Q: What does PBEsol give for As substituting for Si (site 1 of 5) in Pt8GeSi7 in Pm (7.14% As)?
A: The DOS near EF (about ±0.4 eV) is 0.270 states/eV per atom.

Q: What does PBEsol give for an In dopant on a Si site (next to 1 Nb, 9 Si, 1 Ta and 3 W) in monoclinic TaNbWSi6 in P2, no. 3 (1 in every 24 substituted)?
A: The DOS near EF (about ±0.4 eV) is 0.309 states/eV per atom.

Q: What does PBEsol+D3(BJ) give for cubic Se in Pm-3m, no. 221?
A: The DOS near EF (about ±0.4 eV) is 0.474 states/eV per atom.

Q: What does PBE give for a Ge dopant on a Si site in FeB-type TiSi in Pnma, no. 62 (12.5% Ge doping)?
A: The DOS near EF (about ±0.4 eV) is 0.427 states/eV per atom.

Q: What does optB88-vdW give for an Ag dopant on a Ti site (site 2 of 3) in monoclinic ZrTi3Si4 in Pm, no. 6 (1 in every 12 substituted)?
A: The DOS near EF (about ±0.4 eV) is 0.475 states/eV per atom.

Task: estimate the LDA result for a neutral Ge antisite on the Si site (site 1 of 2) in rhombohedral SnSiGe2 in R3m, no. 160 (calculated in a cell of 32 atoms).
Answer: DOS near EF (about ±0.4 eV) 0.087 states/eV per atom

Q: What does LDA give for tetragonal Cu3MgCd2P4 in P-42m, no. 111?
A: The DOS near EF (about ±0.4 eV) is 0.446 states/eV per atom.

Q: What does PBE give for a F dopant on a C site in rhombohedral HfTaC2 in R-3m, no. 166 (1 in every 14 substituted)?
A: The DOS near EF (about ±0.4 eV) is 0.273 states/eV per atom.

Task: estimate the rev-vdW-DF2 result for hexagonal LuAl3 in P6_3/mmc, no. 194.
Answer: DOS near EF (about ±0.4 eV) 0.357 states/eV per atom

Task: estimate the PBEsol result for a Pt dopant on a Pd site in hexagonal PdNiSi in P-62m, no. 189 (16.7% Pt doping).
Answer: DOS near EF (about ±0.4 eV) 0.231 states/eV per atom

Task: estimate the PBE result for a P dopant on a Ge site in a sheet of Al2GeI2 (1 in every 7 substituted).
Answer: DOS near EF (about ±0.4 eV) 0.216 states/eV per atom

Q: What does PBE give for W2RuIrO8 in Cmm2 (remark: doubtful)?
A: The DOS near EF (about ±0.4 eV) is 0.362 states/eV per atom.

Task: estimate the PBE+D3(BJ) result for a P dopant on a S site in trigonal Pt2STe2Se in P3m1, no. 156 (1 in every 4 substituted).
Answer: DOS near EF (about ±0.4 eV) 0.272 states/eV per atom

Q: What does r2SCAN give for a neutral V vacancy in HfVN2 in P-6m2 (32-atom cell) (remark: doubtful: the cells may be in different spin or electronic states, so their differences needn't come from the stated change)?
A: The DOS near EF (about ±0.4 eV) is 0.469 states/eV per atom and the total spin moment per cell is 10.78 μ_B.

Task: estimate the PBEsol result for tetragonal FeCo2Ni in I-4m2, no. 119.
Answer: DOS near EF (about ±0.4 eV) 0.923 states/eV per atom, spin polarization near the Fermi level -51.46 % and largest local magnetic moment (spin contribution) 2.603 μ_B

Q: What does PBE give for a neutral N interstitial in Ti2CO in R-3m (28-atom cell)?
A: The DOS near EF (about ±0.4 eV) is 0.340 states/eV per atom.

Task: estimate the PBEsol result for a neutral Ga vacancy in GaBBi2 in P3m1 (36-atom cell).
Answer: DOS near EF (about ±0.4 eV) 0.230 states/eV per atom

Task: estimate the PBE result for orthorhombic HfZr3Al12 in Amm2, no. 38.
Answer: DOS near EF (about ±0.4 eV) 0.291 states/eV per atom and ΔE_mix vs. Fmmm ZrAl3 and Fmmm HfAl3 0.005 meV/atom

Q: What does r2SCAN give for a neutral Mg vacancy (site 6 of 7) in Mg14SiBi in Amm2 (32-atom cell)?
A: The DOS near EF (about ±0.4 eV) is 0.418 states/eV per atom.

Task: estimate the PBEsol result for W substituting for Nb in ZrNbC2 in R-3m (1 in 7).
Answer: DOS near EF (about ±0.4 eV) 0.302 states/eV per atom

Q: What does PBE+D3(BJ) give for a neutral vacancy on the S sublattice (site 1 of 6) in trigonal ZrMoS3Te in P3m1, no. 156 (calculated in a cell of 36 atoms) (remark: doubtful: the average over energy may be far from the value at the Fermi level itself, and can even change the other way)?
A: The DOS near EF (about ±0.4 eV) is 0.252 states/eV per atom.

Task: estimate the PW91 result for a Sn dopant on a Zn site in cubic Li3Zn in Fm-3m, no. 225 (1 in every 8 substituted).
Answer: DOS near EF (about ±0.4 eV) 0.406 states/eV per atom

Task: estimate the PBEsol result for a Ga dopant on a Si site in C11b WSi2 (doped with 10% gallium and biaxially strained by -0.5% in the (001) plane).
Answer: DOS near EF (about ±0.4 eV) 0.209 states/eV per atom

Q: What does r2SCAN give for a neutral Co antisite on the Rh site in rhombohedral RhCo in R-3m, no. 166 (calculated in a cell of 32 atoms)?
A: The DOS near EF (about ±0.4 eV) is 1.024 states/eV per atom, the spin polarization near the Fermi level is -58.50 %, the total spin moment per cell is 45.24 μ_B and the largest local magnetic moment (spin contribution) is 2.146 μ_B.

Task: estimate the LDA result for a Bi dopant on a Te site in rhombohedral PtTe in R-3m, no. 166 (1 in every 14 substituted).
Answer: DOS near EF (about ±0.4 eV) 0.454 states/eV per atom

Q: What does optB88-vdW give for a neutral Al vacancy in Ti2AlN3 in P-1 (36-atom cell)?
A: The DOS near EF (about ±0.4 eV) is 0.249 states/eV per atom.

Q: What does PBEsol give for cubic CuGaAl4O8 in F-43m, no. 216?
A: The DOS near EF (about ±0.4 eV) is 0.059 states/eV per atom.

Q: What does vdW-DF-C09 give for a neutral vacancy on the Nb sublattice in Nb2CAs MAX phase (calculated in a cell of 32 atoms)?
A: The DOS near EF (about ±0.4 eV) is 0.298 states/eV per atom.

Task: estimate the PBEsol result for a N dopant on an O site (next to 2 Ti) in tetragonal Ba2NbTiO6 in P4/mmm, no. 123 (1 in every 24 substituted).
Answer: DOS near EF (about ±0.4 eV) 0.188 states/eV per atom

Task: estimate the r2SCAN+D3(BJ)-ATM result for tetragonal ThAu2Al2 in P4/nmm, no. 129.
Answer: DOS near EF (about ±0.4 eV) 0.374 states/eV per atom

Q: What does r2SCAN give for cubic TiNbCo4 in F-43m, no. 216?
A: The DOS near EF (about ±0.4 eV) is 1.156 states/eV per atom, the spin polarization near the Fermi level is 5.15 % and the largest local magnetic moment (spin contribution) is 1.410 μ_B.

Task: estimate the rev-vdW-DF2 result for a neutral vacancy on the Zr sublattice in monoclinic HfZrS2Te2 in Pm, no. 6 (calculated in a cell of 24 atoms).
Answer: DOS near EF (about ±0.4 eV) 0.353 states/eV per atom